* (101) surface of α-cristobalite SiO2 with 4.9 Q³ silanols per nm², reaction Ge-O-H* + ZnEt2 → Ge-O-ZnEt* + C2H6 (next cycle's ligand exchange; following O-H* + GeCl4 → O-GeCl3* + HCl and then O-GeCl3* + H2O → O-GeCl2(OH)* + HCl and then O-GeCl2(OH)* + H2O → O-GeCl(OH)2* + HCl and then O-GeCl(OH)2* + H2O → O-Ge(OH)3* + HCl; the grafted Ge is bonded to one O of the surface), cell area 1.63 nm²: HSE06-D3(BJ)//r²SCAN+rVV10 with a CCSD(T) cluster correction (remark: r2SCAN+rVV10 missed its lab check on barriers) energy barrier relative to the adsorbed reactants 0.82 eV, energy of the transition state with respect to the infinitely separated reactants 0.03 eV, overall activation energy (maximum energy increase from any state to any later state, including desorption) 0.82 eV